When CH₂CCH(ads) → CHCCH(ads) + H(ads) on TiN(100) with mixed N/Ti termination is calculated with rev-vdW-DF2 (remark: not checked against measurements), the reaction energy (each species adsorbed separately) is 1.33 eV.
When an O dangling bond backed by one Si near the interface of SiO₂ on Si₀.₇₅Ge₀.₂₅(110) with the in-plane lattice constant of Si (5.7 Å into the amorphous SiO2 from interface 1, total charge 0, reaction: O-H + H′2 → O-H′ + HH′) is calculated with r2SCAN+rVV10 + transition-state theory with a kT/h prefactor (remark: one path at one site in one model; the same calculation in HSE06 missed its lab check), the log10 of the zero-point-corrected forward rate per second (at 125 °C) is -20.9, the log10 of the zero-point-corrected forward rate per second (at 400 °C) is -6.9, the log10 of the zero-point-corrected reverse rate per second (at 125 °C) is -20.9 and the log10 of the zero-point-corrected reverse rate per second (at 400 °C) is -6.9.